Computed values

We ran DFT-r2SCAN on Sr3Ag2Al7 in R-3m (remark: metallic, and in good metals electrons carry most of the heat) and found that its Pugh ratio (K/G) is 1.48, its longitudinal wave velocity is 5.26 km s⁻¹, its transverse sound velocity is 3.13 km s⁻¹, its v_m is 3.47 km s⁻¹, its Debye temperature T_D is 369 K and its minimum lattice contribution to the thermal conductivity is 0.82 W m⁻¹ K⁻¹. When Co5CrO12 in P-1 is calculated with r2SCAN+U+rVV10, the Pugh ratio (K/G) is 1.81, the longitudinal wave velocity is 5.24 km s⁻¹, the transverse sound velocity is 2.96 km s⁻¹, the v_m is 3.29 km s⁻¹, the Debye temperature T_D is 455 K and the minimum lattice contribution to the thermal conductivity is 1.3 W m⁻¹ K⁻¹. When SrCaZnSi3 in Fmmm is calculated with DFT-r2SCAN (remark: metallic, and in good metals electrons carry most of the heat), the Pugh ratio (K/G) is 1.36, the longitudinal wave velocity is 6.04 km s⁻¹, the transverse sound velocity is 3.68 km s⁻¹, the v_m is 4.06 km s⁻¹, the Debye temperature T_D is 432 K and the minimum lattice contribution to the thermal conductivity is 0.95 W m⁻¹ K⁻¹. We ran DFT-r2SCAN on Sr2Rh3IrSn4 in P-4m2 (remark: metallic, and in good metals electrons carry most of the heat) and found that its Pugh ratio (K/G) is 3.21, its longitudinal wave velocity is 4.11 km s⁻¹, its transverse sound velocity is 1.93 km s⁻¹, its v_m is 2.17 km s⁻¹, its Debye temperature T_D is 230 K and its minimum lattice contribution to the thermal conductivity is 0.56 W m⁻¹ K⁻¹.